Computed values

According to DFT (r2SCAN), the (010) face of AlIn2NP2 (No. 44) (film 7.9 angstroms in thickness) has a calculated E_gap of 0.4 eV.
According to hybrid DFT (HSE06), Ag2Al5Ni (No. 160) has a calculated E_gap of 0.0 eV.